Formula  Symmetry  Case  Functional  Lowest zone-center optical phonon frequency (negative if imaginary) [cm-1]
tetragonal Sb₂Al₃P₅  No. 119  at a pressure of 3 GPa  PET-OMat-S (machine-learned potential)  -68.77
trigonal Hf₂SnS₃Se₃  No. 156  under biaxial strain of +3% in the (0001) plane, other dimensions fixed  rVV10  16.06
zinc-blende HgSe  -  (110) biaxial strain, ε = +1%  BEEF-vdW  100.2
Cs2RuClBr5  I4mm  -  PET-OMat-S (machine-learned potential)  30.32
hexagonal intermetallic W₂Ru₃Ir₃  No. 187  -  PET-OMat-S (machine-learned potential)  103.5
orthorhombic intermetallic TaPt₂  No. 71  shear strain of +2.4% between the [100] and [010] directions  DFT-PBEsol  107.0
trigonal ordered Sn₀.₅Ge₀.₂₅Si₀.₂₅  No. 156  -  DFT-PBEsol  36.69
L12 VRh₃  -  ε_[111] = -0.75%, uniaxial  MACE-MPA-0 (machine-learned potential)  127.0